## orthorhombic ordered MnSi0.5Ge1.5 (Amm2, No. 38)
DFT-LDA results
remark: not the ground state
mixing energy relative to MnSi2 and MnGe2 in the I4/mmm structure: 27.78 meV per atom

## cubic AgInIrMg (F-43m, No. 216), neutral Ag_Ir center, 32-atom cell, μ_i = μ_i(pure element)
OFR2 results
remark: doubtful: it includes the strain energy of another functional's geometry
ΔE_f: 0.28 eV

## tetragonal Rh3W (I4/mmm, No. 139), (100)-oriented surface, d_slab = 5.7 Å
SOGGA results
mean density of states in a window of roughly ±0.2 eV centred on E_F: 1.222 states/eV per atom

## orthorhombic BaITe (Immm, No. 71), (010)-oriented surface, d_slab = 16.2 Å
DFT (PBEsol) results
valence band maximum below the vacuum level: 4.71 eV

## orthorhombic Ba2Cl6Sr (Immm, No. 71), (110)-oriented surface, d_slab = 8.2 Å
DFT (PBEsol) results
calculated bandgap: 5.39 eV

## tetragonal CoPt3 (I4/mmm, No. 139), (100)-oriented surface, d_slab = 3.8 Å
PBEsol+DMFT results
largest long-lived d-shell local moment in the paramagnetic state: 1.922 Bohr magnetons
highest instantaneous on-site magnetic moment of the d electrons: 2.017 Bohr magnetons

## monoclinic As8Co3FeRh4 (Cm, No. 8)
DFT-LDA results
remark: doubtful: it includes the strain energy of another functional's geometry
mixing energy relative to CoRhAs2 and FeRhAs2 in the Pmn21 structure: -3.110 meV per atom

## tetragonal Ga4SiSr2Zn3 (P-4m2, No. 115), neutral v_Zn center (5-fold site), 30-atom cell, μ_i = μ_i(pure element)
DFT-LDA results
remark: doubtful: it includes the strain energy of another functional's geometry
ΔE_f: 1.00 eV

## monoclinic Ga2NP (Cm, No. 8), (010)-oriented surface, d_slab = 7.0 Å
r²SCAN+rVV10 results
specific surface energy: 0.85 J m-2

## rhombohedral Mg2Pd4YZn (R-3m, No. 166), neutral v_Zn center, 32-atom cell, μ_i = μ_i(pure element)
MACE-MPA-0 (machine-learned potential) results
ΔE_f: 1.69 eV

## Cu2HgSiSSe3 (Cm)
r2SCAN meta-GGA results
ΔH_f: -0.39 eV per atom

## rhombohedral AgCaF3 (R3c, No. 161), (11-20)-oriented surface, d_slab = 5.9 Å
DFT (PBEsol) results
valence band maximum below the vacuum level: 5.89 eV

## hexagonal PdZn5 (P-62m, No. 189), neutral v_Pd center, 36-atom supercell
mBEEF results
mean density of states in a window of roughly ±0.4 eV centred on E_F: 0.249 states/eV per atom

## stibnite antimony(III) sulfide, Au_Sb center (5-fold site), 1 in every 16 substituted
r2SCAN meta-GGA results
remark: doubtful: it includes the strain energy of another functional's geometry
energy of substitution: 1.72 eV

## CdI2-type silicon(IV) sulfide, two-dimensional (2D) nanosheet, 3 monolayers
HISS results
calculated bandgap: 2.69 eV

## monoclinic Cu2InPd8 (C2/m, No. 12), (100)-oriented surface, d_slab = 6.6 Å
HSE06 hybrid DFT results
calculated bandgap: 0.00 eV